When Cs3 Ga8 In1 (space group I$\bar{4}$m2) is calculated with DFT (r2SCAN), the energy separation between the two highest valence bands is 0.39 eV.